Calculated properties

α-cristobalite SiO2(101) with 4.9 single silanols per nm², surface O atom (bonded to Si, and to Ru of the adsorbate; 0.5 Å below the adsorbate-free surface's top heavy atom) beside the adsorbed product of the step O-Ru(C5H5)(CO)2* + H2O → O-Ru(OH)(CO)2* + CpH (earlier: RuCpEt(CO)2 binds at O-H and loses Et as C2H6), coverage 0.61 per nm² | r2SCAN+rVV10 (remark: the product may have lower forms) | O–Si bond length 1.60 Å | O–Ru(ads) bond length 2.03 Å